Computed values

r²SCAN+D3(BJ) predicts that hexagonal Ta6GeSe11 (P-62m) (short dopant–dopant distance) has a closest separation of the Ge atom pair of 2.774 Å.
PBEsol predicts that orthorhombic InPd4Sb3 (Imm2) has a Debye temperature (elastic) of 227.0 K.
Experimentally, ScCuO2 (phase not stated) has an optical gap of 3.3 eV. HISS predicts that 2H-ScCuO2 has a theoretical largest eigenvalue gap in the neighborhood of the Fermi level of 4.324 eV and a theoretical HOMO-LUMO gap of 4.324 eV.
MACE-MPA-0 (machine-learned potential) predicts that the Se_i^{0} defect in tetragonal Ni3GeSe4 (I-42m) (32-atom host supercell, chemical potentials taken from the elemental phases) (remark: doubtful: the cells may differ in a second way, such as a distortion that only some of them made, so their differences needn't come from the stated change) has a ΔEf of 1.0 eV.
HSE06 gives Ga substituting for Sn in Mg2SnSiP4 (I-4) (1 in 8) an energy of substitution of 0.7 eV.
r2SCAN predicts that monoclinic LiCaGaN2(010) (P2_1/c) (6.9 Å thick) has an E_vac − E_CBM of 2.0 eV.
HSEsol gives the In_Ga defect (5-fold site) in orthorhombic Ca2Zn4Ga3Al (C222) (on 1 of 9 sublattice sites) a mean density of states in a window of roughly ±0.4 eV centred on EF of 0.288 states/eV per atom.
r2SCAN gives a neutral Rh-on-Ir antisite (site 2 of 3) in Ir5RhAl6 (Cmmm) (36-atom cell) a mean density of states in a window of roughly ±0.4 eV centred on EF of 0.281 states/eV per atom.
r2SCAN gives trigonal Pd2TlSe3 (P-3m1) (remark: doubtful: two programs disagree under PBEsol) a unit cell dimension c of 5.978 Å.
mBEEF predicts that TiRu4Ge3 (Pmmm) has a ΔHf of -0.5 eV/atom.
HSE12 predicts that V2WNi (P4/mmm) (remark: doubtful: the cells may be in different spin or electronic states, so their differences needn't come from the stated change) has a volume per atom of 13 Å^3/atom.
LDA gives the S_N defect (site 2 of 3) in triclinic Al2B4N5P (P1) (on 1 of 15 sublattice sites) (remark: doubtful: the moment doesn't fit the electron count, so bands are partly filled on this k-mesh) a net spin magnetic moment per cell of 0.704 Bohr magnetons and a largest on-site spin moment of 0.177 Bohr magnetons.
r²SCAN-L predicts that the Ta_Sn defect in cubic Ti3Sn (Pm-3m) (on 1 of 8 sublattice sites) (remark: doubtful: it includes the strain energy of another functional's geometry) has an energy of substitution of 1.0 eV.
HSE06 gives a neutral Al-on-Se antisite in AlSeO4F (P-1) (28-atom cell) a theoretical largest eigenvalue gap in the neighborhood of the Fermi level of 2.326 eV, a theoretical HOMO-LUMO gap of 1.449 eV, a net spin magnetic moment per cell of 3 Bohr magnetons and a largest on-site spin moment of 0.696 Bohr magnetons.
r2SCAN gives orthorhombic Ga2AlP2Sb (Fmmm) a mean density of states in a window of roughly ±0.4 eV centred on EF of 0.446 states/eV per atom.
BLYP predicts that Ca2PtZn3Ga4 (P-4m2) has a mean density of states in a window of roughly ±0.4 eV centred on EF of 0.443 states/eV per atom.
HSE06 predicts that the (100) surface of Ta4Ru (I4/m) (3.6 Å film) has a work function Φ of 4.0 eV.
r2SCAN gives BaMg2AuAg (I4mm) a volume per atom of 26 Å^3/atom.
HSE06 predicts that the Li_i^{0} defect in tetragonal InGa4P2As3 (I-4m2) (50-atom host supercell, chemical potentials taken from the elemental phases) (remark: doubtful: it includes the strain energy of another functional's geometry) has a ΔEf of 0.7 eV.
SOGGA gives the S_P defect in monoclinic W3P (C2) (on 1 of 8 sublattice sites) a mean density of states in a window of roughly ±0.4 eV centred on EF of 0.592 states/eV per atom.
r2SCAN predicts that InAl3GaSb5 (Cm) has an optical absorption threshold at 10 per micron of 2.022 eV, a reflectance at 589 nm of 42.23 %, a 589 nm refractive index of 4.603, a 193 nm refractive index of 0.825 and an optical extinction coefficient at a wavelength of 193 nm of 2.270.
vdW-DF-cx predicts that monoclinic ordered Y2Si1.5Ge1.5 (Cm) (remark: doubtful: it includes the strain energy of another functional's geometry) has an energy relative to the composition-weighted average of Y2Ge3 and Y2Si3 in their Immm forms of 6.477 meV/atom.
r²SCAN+SOC predicts that tetragonal Ag2AuNTe4 (P-42_1m) has a ΔHf of 0.4 eV/atom.
HSE06 gives a neutral O interstitial in SiP2O7 (P21/c) (40-atom cell, from the pure elements) a ΔEf of 3.1 eV.